Calculated properties

gas-phase conversion of MoBr4 to Mo(NH2NH)Br3 via protonolysis by N2H4 with release of HBr; PBE0-D3(BJ)//ωB97X-D3(BJ) (remark: the same calculation in ωB97M-V missed its lab check on activation energies; the saddle lies below the separated products); activation enthalpy at 298 K (from separated reactants, triplet path): -18.0 kJ/mol
ligand-exchange reaction SiH(N(CH3)2)3 + SiH2Cl2 → SiCl(N(CH3)2)3 + SiH3Cl in the gas phase; r2SCAN-D4//ωB97X-D3(BJ) (remark: not checked against measurements; part of the path wasn't followed, so the barrier may be higher); activation enthalpy at 298 K (from separated reactants, singlet path): 113.5 kJ/mol
gas-phase conversion of SiI(CH3)3 to SiI2(CH3)2 via protonolysis by HI with release of CH4; CCSD(T)//ωB97X-D3(BJ) (remark: the same calculation in ωB97M-V missed its lab check on activation energies; its basis overbinds saddles with such heavy atoms, so the barrier is probably too low); activation enthalpy at 298 K (from separated reactants, singlet path): 158.1 kJ/mol
gas-phase conversion of WOCl2I2 to WOClI3 via protonolysis by HI with release of HCl; PW6B95-D3(BJ)//ωB97X-D3(BJ) (remark: the same calculation in ωB97M-V missed its lab check on activation energies); activation enthalpy at 298 K (from separated reactants, singlet path): 37.8 kJ/mol
gas-phase conversion of Ti(CH3O)2F2 to Ti(CH3O)3F via protonolysis by CH3OH with release of HF; PBE0-D3(BJ)//ωB97X-D3(BJ) (remark: the same calculation in ωB97M-V missed its lab check on activation energies; the saddle lies below the separated products); activation enthalpy at 298 K (from separated reactants, singlet path): 14.7 kJ/mol
vapor-phase protolysis NiCl2 + CH3C(O)OH -> Ni(CH3C(O)O)Cl + HCl; ωB97M-V//ωB97X-D3(BJ) (remark: this method missed its lab check on activation energies; the saddle lies below the separated products); activation enthalpy at 298 K (from separated reactants, triplet path): -35.9 kJ/mol
the gas-phase protolysis Ru(OH)2F3 + H2O → Ru(OH)3F2 + HF; PW6B95-D3(BJ)//ωB97X-D3(BJ) (remark: the same calculation in ωB97M-V missed its lab check on activation energies); activation enthalpy at 298 K (from separated reactants, doublet path): 5.3 kJ/mol
gas-phase reaction of MoBr4 with CH3CH(CH3)OH to form Mo(CH3CH(CH3)O)Br3 by proton transfer and HBr elimination; PBE0-D3(BJ)//ωB97X-D3(BJ) (remark: the same calculation in ωB97M-V missed its lab check on activation energies; the saddle lies below the separated products); activation enthalpy at 298 K (from separated reactants, triplet path): -4.3 kJ/mol
CoCl2 + SiH2Cl2 → Co(SiHCl2)Cl + HCl (silylation, gas phase); CCSD(T)//ωB97X-D3(BJ) (remark: not checked against measurements; the saddle lies below the separated products; its basis overbinds saddles with such heavy atoms, so the barrier is probably too low); activation enthalpy at 298 K (from separated reactants, quartet path): 130.1 kJ/mol
gas-phase conversion of ZrCl2I2 to ZrClI3 via protonolysis by HI with release of HCl; PW6B95-D3(BJ)//ωB97X-D3(BJ) (remark: the same calculation in ωB97M-V missed its lab check on activation energies); activation enthalpy at 298 K (from separated reactants, singlet path): 28.8 kJ/mol
abstraction reaction Ti(CH3)Cl3 + OH → Ti(CH2)Cl3 + H2O in the gas phase; CCSD(T)//ωB97X-D3(BJ) (remark: the same calculation in ωB97M-V missed its lab check on activation energies; its basis overbinds saddles with such heavy atoms, so the barrier is probably too low); activation enthalpy at 298 K (from separated reactants, doublet path): 8.8 kJ/mol
oxidative addition Pt(CH3)2(CO)2(g) + SiH2Cl2(g) → PtH(SiHCl2)(CH3)2(CO)2(g); r2SCAN-D4//ωB97X-D3(BJ) (remark: the same calculation in ωB97M-V missed its lab check on activation energies); activation enthalpy at 298 K (from separated reactants, singlet path): 71.7 kJ/mol
gas-phase conversion of SiH2Cl2 to SiH3Cl via protonolysis by H2 with release of HCl; r2SCAN-D4//ωB97X-D3(BJ) (remark: the same calculation in ωB97M-V missed its lab check on activation energies); activation enthalpy at 298 K (from separated reactants, singlet path): 202.0 kJ/mol
the gas-phase ligand exchange SiF(CH3)3 + Al(CH3)3 → Si(CH3)4 + Al(CH3)2F; ωB97M-V//ωB97X-D3(BJ) (remark: not checked against measurements); activation enthalpy at 298 K (from separated reactants, singlet path): 63.7 kJ/mol
gas-phase conversion of TiBr2I2 to TiBrI3 via protonolysis by HI with release of HBr; PW6B95-D3(BJ)//ωB97X-D3(BJ) (remark: the same calculation in ωB97M-V missed its lab check on activation energies); activation enthalpy at 298 K (from separated reactants, singlet path): 51.8 kJ/mol
InF3 + SiHCl3 → In(SiCl3)F2 + HF (silylation, gas phase); PW6B95-D3(BJ)//ωB97X-D3(BJ) (remark: not checked against measurements); activation enthalpy at 298 K (from separated reactants, singlet path): 80.2 kJ/mol
gas-phase silylation Mo((CH3)3CN)2Cl2 + Si2H6 → Mo((CH3)3CN)2(SiH3)Cl + SiH3Cl; PW6B95-D3(BJ)//ωB97X-D3(BJ) (remark: not checked against measurements); activation enthalpy at 298 K (from separated reactants, singlet path): 101.0 kJ/mol
protolysis of Rh(MeCp)(C6H8) with CH3CH2OH in the gas phase, yielding Rh(CH3CH2O)(C6H8) + MeCpH, MeCpH: 1-methylcyclopentadiene, chd: 1,3-cyclohexadiene; r2SCAN-D4//ωB97X-D3(BJ) (remark: the same calculation in ωB97M-V missed its lab check on activation energies; the saddle lies below the separated products); activation enthalpy at 298 K (from separated reactants, singlet path): 100.1 kJ/mol
gas-phase reaction CH2CCHCHCHCCH → CHCCHCCHCCH + H2; r2SCAN+rVV10//PBE0-D3(BJ) (remark: the same calculation in ωB97M-V missed its lab check on main-group barriers); activation enthalpy at 298 K (one step): 342.9 kJ/mol
gas-phase oxygen transfer TaHCp2 + N2O → TaH(O)Cp2 + N2; r2SCAN-D4//ωB97X-D3(BJ) (remark: the same calculation in ωB97M-V missed its lab check on activation energies; strong spin-orbit coupling is left out; a far lower saddle may exist); activation enthalpy at 298 K (from separated reactants, triplet path): 28.9 kJ/mol
gas-phase conversion of SiH2I2 to SiH2IOOH via protonolysis by H2O2 with release of HI; CCSD(T)//ωB97X-D3(BJ) (remark: the same calculation in ωB97M-V missed its lab check on activation energies; part of the path wasn't followed, so the barrier may be higher; its basis overbinds saddles with such heavy atoms, so the barrier is probably too low); activation enthalpy at 298 K (from separated reactants, singlet path): 56.4 kJ/mol
the gas-phase abstraction Ti(N(CH3)2)2Cl2 + NH2 → Ti(CH3NCH2)(N(CH3)2)Cl2 + NH3; r2SCAN-D4//ωB97X-D3(BJ) (remark: the same calculation in ωB97M-V missed its lab check on activation energies); activation enthalpy at 298 K (from separated reactants, doublet path): -17.4 kJ/mol
the gas-phase ligand exchange MoBr4 + SiH3N(CH3)2 → Mo(N(CH3)2)Br3 + SiH3Br; r2SCAN-D4//ωB97X-D3(BJ) (remark: not checked against measurements; a lower saddle may exist); activation enthalpy at 298 K (from separated reactants, triplet path): 8.5 kJ/mol
gas-phase abstraction Rh(MeCp)(chd) + F → Rh(cyclo[C(CH2)CHCHCHCH])(chd) + HF, chd: 1,3-cyclohexadiene; PW6B95-D3(BJ)//ωB97X-D3(BJ) (remark: the same calculation in ωB97M-V missed its lab check on activation energies); activation enthalpy at 298 K (from separated reactants, doublet path): -162.1 kJ/mol